Simulation summary

compound & case & theory & remark & reaction energy (each species adsorbed separately) [eV] \\
\hline
surface reaction CH$_{3}$CH(CH$_{3}$)NC(CH$_{3}$)NC(CH$_{2}$)CH$_{3}$* → CH$_{3}$C(CH$_{2}$)NC(CH$_{3}$)NC(CH$_{3}$)CH$_{3}$* + H* on the Ni-terminated δ-Ni$_{2}$Si(100) surface (axes b < a < c) & - & RPBE//rev-vdW-DF2 & not checked against measurements & 0.54 \\
Mo(CH$_{2}$CHCH$_{2}$)$_{4}$ + H → Mo(CH$_{2}$CHCH$_{2}$)$_{3}$ + CH$_{3}$CHCH$_{2}$ reaction with all species adsorbed on Mo(110) & - & RPBE//rev-vdW-DF2 & this method puts whole depositions too far uphill & -3.00 \\
reaction Ni(tmeda)Cl2* + H* → Ni(tmeda)Cl* + HCl* on Al/Ni-terminated NiAl(110) & tmeda: tetramethylethylenediamine & RPBE//rev-vdW-DF2 & this method puts whole depositions too far uphill & 0.19 \\
the reaction Co(acac)* + H* → Co* + Hacac* on Co(0001) & Hacac: acetylacetone (enol), acac: acetylacetonate & RPBE//rev-vdW-DF2 & this method puts whole depositions too far uphill & 0.69 \\